Q: What does rVV10 give for C10H34N4Na2O22P4 in P-1 (remark: doubtful: the cell isn't fully relaxed)?
A: The energy of formation is -0.97 eV/atom.

Task: estimate the rev-vdW-DF2 result for Al3B4N4P3 in Imm2.
Answer: energy of formation -0.44 eV/atom

Q: What does r2SCAN+rVV10 give for Sn2Zr3S3Se7 in P3m1?
A: The energy of formation is -1.20 eV/atom.

Task: estimate the PBEsol result for CdZn4La6Si in Cmmm.
Answer: energy of formation -0.34 eV/atom

Task: estimate the optPBE-vdW result for Co4Fe5Si3 in Imm2 (remark: doubtful: it includes the strain energy of another functional's geometry).
Answer: energy of formation -0.31 eV/atom

Q: What does optB88-vdW give for In3YLa2S6 in C2/m (remark: doubtful: it includes the strain energy of another functional's geometry)?
A: The energy of formation is -1.72 eV/atom.

Task: estimate the PET-OMat-S (machine-learned potential) result for Ta4Co3Ir3Al6 in C2.
Answer: energy of formation -0.36 eV/atom

Q: What does rVV10 give for C4H6Cl10Ge4 in P-1?
A: The energy of formation is -0.61 eV/atom.

Task: estimate the PBEsol result for Tl3Pd2Y in P6/mmm.
Answer: energy of formation -0.18 eV/atom

Q: What does PBEsol give for Ir2Zr2La in I4/mmm?
A: The energy of formation is -0.74 eV/atom.

Q: What does PBEsol give for HfBaP2 in R-3m?
A: The energy of formation is -1.17 eV/atom.

Task: estimate the LDA result for U2Fe3Ge in P63/mmc (remark: doubtful: it includes the strain energy of another functional's geometry).
Answer: energy of formation -0.36 eV/atom

Q: What does HSE06 give for Cd2SnPb2Se5 in I4mm (remark: doubtful: it includes the strain energy of another functional's geometry)?
A: The energy of formation is -0.53 eV/atom.

Task: estimate the HSE06 result for AuPdMn2Sb2 in P-4m2 (remark: doubtful: it includes the strain energy of another functional's geometry).
Answer: energy of formation -0.49 eV/atom

Q: What does r²SCAN give for In3Ga2As2Sb3 in Cm?
A: The energy of formation is -0.28 eV/atom.

Task: estimate the BEEF-vdW result for TiSn2SSe5 in P3m1 (remark: doubtful: it includes the strain energy of another functional's geometry).
Answer: energy of formation -0.57 eV/atom

Task: estimate the RPA@r2SCAN result for Tl2NiH4 in I4/mmm.
Answer: energy of formation 0.32 eV/atom

Q: What does LAK give for NbSn2HfS8 in C2/m (remark: doubtful: it includes the strain energy of another functional's geometry)?
A: The energy of formation is -0.94 eV/atom.

Task: estimate the optPBE-vdW result for Ni6Ti7 in R-3m.
Answer: energy of formation -0.37 eV/atom

Q: What does WC give for ScAgIn2 in Fm-3m?
A: The energy of formation is -0.24 eV/atom.

Q: What does r²SCAN give for SnCdTlKS4 in I222?
A: The energy of formation is -0.81 eV/atom.

Task: estimate the optB88-vdW result for Ti2Mo2S3Te5 in P3m1.
Answer: energy of formation -0.69 eV/atom

Task: estimate the r2SCAN+rVV10 result for CoMnF6 in R-3.
Answer: energy of formation -2.58 eV/atom

Q: What does r2SCAN+D4 give for C12Cl8N4O2 in C2/m?
A: The energy of formation is 0.00 eV/atom.

Task: estimate the PET-OMat-S (machine-learned potential) result for Pt3PdSi4 in P-1.
Answer: energy of formation -0.64 eV/atom

Task: estimate the r²SCAN result for CrCu2Ag2Te4 in C2/m.
Answer: energy of formation -0.11 eV/atom

Task: estimate the PBEsol result for Ti5Sc3N8 in R-3m.
Answer: energy of formation -1.98 eV/atom

Q: What does SevenNet-0 (machine-learned potential) give for Ti2SrBaO6 in R3m?
A: The energy of formation is -3.15 eV/atom.

Task: estimate the PBEsol result for Re2WV2 in R-3m.
Answer: energy of formation -0.22 eV/atom

Q: What does vdW-DF give for Al2GaInN4 in C2/m (remark: doubtful: it includes the strain energy of another functional's geometry)?
A: The energy of formation is -0.52 eV/atom.

Task: estimate the TM result for AuPd2Lu2YMg3 in Amm2 (remark: doubtful: it includes the strain energy of another functional's geometry).
Answer: energy of formation -0.57 eV/atom

Task: estimate the PBEsol result for Co3NbB2 in P6/mmm.
Answer: energy of formation -0.49 eV/atom